Simulation summary

Calculations on LiPbTiH6 (#216) (+2% (001) biaxial strain) with AM05 yield a N(E) within ~0.2 eV of EF of 0.431 states/eV per atom, a DOS spin polarization near EF of 46.93 % and a largest atomic spin magnetic moment of 0.283 μB.

Calculations on Ta4MoN4Cl4 (#156) with LAK (remark: doubtful: it includes the strain energy of another functional's geometry) yield a ΔEf of -0.64 eV atom⁻¹.

Calculations on KLaTi2O6 (#38) (uniaxial strain ε = -2% along [001]) with GGA-PBE (remark: without LO-TO splitting) yield a highest-frequency Γ mode without LO–TO splitting of 700 cm-1.

Calculations on ThRu2Ge2 (#139) with PET-OMat-S (machine-learned potential) yield a ΔEf of -0.67 eV atom⁻¹.

Calculations on Zr2Al (#140) (-1% (001) biaxial strain) with SevenNet-l3i5 (machine-learned potential) yield an elastic strain energy of 1.551 meV atom⁻¹ and an average in-plane normal stress (+ tensile, − compressive) of -1.175 GPa.

With CHGNet 0.3.0 (machine-learned potential), we obtain for CaFeOS (#36) (-0.5% (001) biaxial strain) (remark: doubtful: it relaxed to a cell whose proportions differ from the given one's by over 8%) an elastic strain energy of 0.151 meV atom⁻¹ and an average in-plane normal stress (+ tensile, − compressive) of -0.302 GPa.

Calculations on Pb3CdSSe3 (#160) with GGA-PBE yield a bulk modulus K of 52 GPa.

With GGA-PBEsol, we obtain for cubic Laves phase TaCo2 a net spin moment of 0.23 μ_B/atom.

With r²SCAN, we obtain for pseudobrookite-type MgTi2O5 a harmonic average of the effective mass of holes over crystal directions of 1.077 m_e.

Calculations on CoNiAl (F-43m) with r²SCAN yield a crystallographic density Dx of 5.888 g/cm3, an average nearest-neighbour interatomic distance of 2.366 Å, a lattice parameter along the a axis of 5.464 Å and a mean Ni-site bond distance (CN = 8) of 2.366 Å.

With PET-MAD-S 1.6 (machine-learned potential), we obtain for Nb4AsP3 (Cm) (+0.8% biaxial strain in the (100) plane) an elastic strain energy of 2.091 meV atom⁻¹ and an average in-plane normal stress (+ tensile, − compressive) of 2.455 GPa.

With LDA, we obtain for LaTiO2S (#123) a N(E) within ~0.2 eV of EF of 0.364 states/eV per atom.